formula  space group  case  method  remark  defect formation energy [eV]
AsIn6P4Sb  Pm  neutral Sb_In (site 1 of 6), vs. pure elements, 24 atoms/cell  DFT (PBE)  doubtful: it includes the strain energy of another functional's geometry  2.0